Computed values

bare Ru(0001), reaction CoCp(CO)2 → Co(C5H5)(CO)* + CO* (CoCp(CO)2 = dicarbonyl(cyclopentadienyl)cobalt) at a full inhibitor layer of bis(dimethylamino)dimethylsilane (bound by SiMe2(NMe2)2 → SiC6H17N2* + ½ H2; 1.9 per nm²), 1.57 nm² cell, gas at 10 Pa by transition-state theory on r²SCAN+rVV10 (remark: not checked against measurements; from a constrained structure, not a true saddle; the inhibitors move aside, over an unknown barrier; the rate leaves out the wait in a deeper state, so may be far too fast; the top may be a constrained point on the way into the layer; with estimated vibrations) -> log10(net TOF / s⁻¹) at 150 °C, without competing reactions 1.0, log10(net TOF / s⁻¹) at 250 °C, without competing reactions 0.5, log10(net TOF / s⁻¹) at 350 °C, without competing reactions 0.3
low-cristobalite SiO2 (101) facet terminated by single silanols at 4.9/nm², surface O atom (bonded to H and Si, and to Y of the adsorbate; 0.1 Å above the adsorbate-free surface's top heavy atom) beside intact adsorbed Y(MeCp)3, θ = 0.61 nm⁻² by PBEsol ΔSCF on r²SCAN+rVV10 geometries (remark: its lab check passed, but had no case like this) -> O 1s binding energy (referenced to the vacuum level of the adsorbate-free surface, calibrated to one measured line) 538.56 eV, ΔEB(O 1s) relative to the substrate line 0.62 eV
glassy InGaZnO4, O atom (neighbours In at 2.10 Å (which has 5 O), In at 2.22 Å (6 O), In at 2.24 Å (5 O), In at 2.39 Å (6 O)), pristine structure from quench run 2, 1 eV line broadening, absolute energy scale set by the measured peak of ZnO by r²SCAN with a full core hole (remark: not checked against measurements; a learned potential made the glass) -> absolute height of the 1st of 4 peaks in the oxygen K-edge absorption spectrum 1.39 Mb, O K-edge XAS peak cross-section (peak 2 of 4) 0.66 Mb, O K-edge NEXAFS cross section at the 3rd of 4 maxima 0.72 Mb, O K-edge NEXAFS peak height (absolute cross section, 4th of 4 peaks) 0.33 Mb
Mo(111)-mediated conversion of the SiOC(CH3)(CHC(CH3)(O)) adsorbate to acetylacetonate and Si adspecies, acac: acetylacetonate by harmonic transition-state theory on r²SCAN+rVV10//rev-vdW-DF2 (remark: the same calculation in rev-vdW-DF2 missed its lab check on barriers; the barrier may be too low, as DFT didn't follow the whole path) -> log10 k_fwd (s⁻¹) at 200 °C 7.8, log10 k_fwd (s⁻¹) at 300 °C 8.8, log10 k_fwd (s⁻¹) at 400 °C 9.4, log10(k_rev/s⁻¹) at 300 °C, per site at unit coverages 0.6
a-HfO2 with a surface OH coverage of 6.7 per nm², (cyclopentadienyl)tris(dimethylamido)hafnium adsorbed on a full inhibitor layer of (dimethylamino)trimethylsilane (bound by SiMe3(NMe2) + H* → SiC3H9* + C2H7N; 2.5 per nm²), in-plane cell area 1.19 nm² by transition-state theory on rev-vdW-DF2//r²SCAN+rVV10 (remark: not checked against measurements; one patch of a glass that a learned potential made; with estimated vibrations) -> log10[k_des,mol (s⁻¹)] at 150 °C 11.9
amorphous Al2O3 with 7.2 OH per nm², reaction O-H* + WF6 → O-WF5* + HF, 1.11 nm² cell by r²SCAN+rVV10 (remark: one patch of a glass that a learned potential made; other bonds change too; the slab has a lower form) -> q_Bader of the reacting W atom at the transition state 3.42 e, q_Bader of the reacting F atom at the transition state -0.78 e
clean C54 TiSi2(001) surface, O atom (bonded to C, and to Si and Ti of the surface) of intact adsorbed CF3COOH, θ = 0.64 nm⁻² by PBEsol ΔSCF on r²SCAN+rVV10 geometries (remark: its lab check passed, but had no case like this; the thin slab distorts; the surface is metastable, as it has a lower form) -> BE(O 1s) relative to the Fermi edge with single-line experimental calibration 532.41 eV
the fcc Cu(111) / 11 atomic planes of Ta-terminated WC-type TaN(0001) / fcc Cu(111) junction, listed from the bottom up, matched at 4:3:4 surface cells, strained by up to 0.4%, each crystal's close-packed rows turned from the last one's by 30° then 30°, the two leads aligned by r²SCAN + Landauer transport (remark: this method missed its lab check on sharp joins of pure metals; an idealized interface; tunneling, so only an order of magnitude) -> Sharvin-corrected specific resistance 2110 fΩ m², mean probability of electron backscattering at the interface 100 %, Landauer conductance divided by cross-sectional area 0.0004732 ×10¹⁵ S/m²